Computed values

| formula | space group | system | theory | remark | ¹⁷O A-tensor eigenvalue of smallest magnitude [MHz] | intermediate-magnitude principal value of the ¹⁷O hyperfine tensor [MHz] | principal component of A(¹⁷O) with the largest absolute value [MHz] | core spin-polarisation contribution to A_iso(¹⁷O) [MHz] |
|---|---|---|---|---|---|---|---|---|
| rutile tin dioxide | - | Al_{Sn}–N_{O} center, charge -1, spin 1/2, about C2v symmetry, nucleus: O with 3 Sn at 2.06 to 2.08 Å, 2.99 Å from the atom with the most spin, mean of 4 alike | HSE06 hybrid DFT | - | -0.17 | -0.43 | -6.14 | 1.21 |
| monoclinic hafnium oxide | - | In_{Hf}–Y_{Hf} center, charge -1, spin 1/2, about C1 symmetry, nucleus: O with 2 Hf at 2.14 to 2.18 Å, 1 In at 2.19 Å and 1 Y at 2.32 Å, 2.47 Å from the atom with the most spin | HSE06 hybrid DFT | this charge is never the stable one | 0.01 | 0.46 | -47.6 | 13.4 |
| β-gallium oxide | #12 | Li_{Ga}–Zr_{Ga} center, charge +1, spin 1, on the Ga site with 4 O at a mean 1.84 Å and the Ga site with 6 O at a mean 2.00 Å, about C1 symmetry, nucleus: O with 3 Ga at 1.86 to 2.00 Å, 4.95 Å from the atom with the most spin | HSE06 hybrid DFT | - | -4.35 | -4.41 | -35.7 | 8.82 |
| α-alumina | #167 | La_{Al}–La_{Al} center, charge -1, spin 1/2, about C1 symmetry, nucleus: O with 4 Al at 1.87 to 2.04 Å, 3.04 Å from the atom with the most spin | HSE06 hybrid DFT | - | -17.5 | -17.6 | -20.2 | 0.26 |
| hexagonal La2O3 | P-3m1 | F on O's site next to a vacancy of O, charge -2, spin 3/2, on the O site with 6 La at a mean 2.73 Å and the O site with 4 La at a mean 2.39 Å, about Cs symmetry, nucleus: O with 4 La at 2.35 to 2.46 Å, 5.98 Å from the atom with the most spin | HSE06 hybrid DFT | the ground state is unsure | -2.35 | -2.38 | -3.16 | 0.14 |
| α-quartz SiO2 | P3221 | S on O's site next to Sn on Si's site, charge -1, spin 1/2, about C1 symmetry, nucleus: O with 1 Si at 1.58 Å and 1 Sn at 1.98 Å, 1.98 Å from the atom with the most spin | HSE06 hybrid DFT | - | -31.1 | -31.5 | -48.2 | 3.69 |
| tetragonal germanium dioxide | - | N_{O}–N_{O} center, charge 0, spin 1, about C2h symmetry, nucleus: O with 3 Ge at 1.88 to 1.90 Å, 2.69 Å from the atom with the most spin, mean of 4 alike | HSE06 hybrid DFT | - | 0.12 | 0.52 | -3.18 | 0.80 |
| monoclinic zirconia | #14 | Cl_{O}–H_{i} center, charge +1, spin 1/2, on the O site with 3 Zr at a mean 2.09 Å, about C1 symmetry, nucleus: O with 4 Zr at 2.15 to 2.25 Å, 2.17 Å from the atom with the most spin | HSE06 hybrid DFT | this charge is never the stable one | 2.73 | 4.13 | -5.98 | 0.96 |
| antiferrodistortive strontium titanate | - | point defect Au_{Ti}, charge -2, spin 1/2, about C1 symmetry, nucleus: O with 1 Ti at 1.84 Å, 1 Au at 2.10 Å and 4 Sr at 2.59 to 2.97 Å, 2.1 Å from the atom with the most spin, mean of 4 alike | HSE06 hybrid DFT | this charge is never the stable one; some of the distortion may be the host's own | -66.2 | -66.3 | -108 | 11.0 |
| ordered Hf0.5Zr0.5O2 | #7 | point defect Cr_{Hf}, polar orthorhombic phase, Hf and Zr in alternate (001) planes, charge 0, spin 1, about C1 symmetry, nucleus: O with 1 Cr at 2.12 Å, 2 Zr at 2.14 to 2.34 Å and 1 Hf at 2.25 Å, 2.12 Å from the atom with the most spin | HSE06 hybrid DFT | - | 0.45 | 1.01 | 5.21 | -0.42 |
| HfSiO4 (hafnium silicate) | #141 | point defect Ni_{Hf}, charge 0, spin 1, about C1 symmetry, nucleus: O with 1 Si at 1.61 Å, 1 Ni at 2.04 Å and 1 Hf at 2.21 Å, 2.04 Å from the atom with the most spin | HSE06 hybrid DFT | - | -22.2 | -22.4 | -32.3 | 1.61 |
| cubic indium oxide | - | Ga_{In}–N_{O} center, charge +3, spin 1, on the In site with 6 O at a mean 2.19 Å, about C1 symmetry, nucleus: O with 1 N at 1.25 Å and 2 In at 2.44 to 2.48 Å, 1.25 Å from the atom with the most spin | HSE06 hybrid DFT | the ground state is unsure | 28.2 | -42.1 | -70.6 | 45.9 |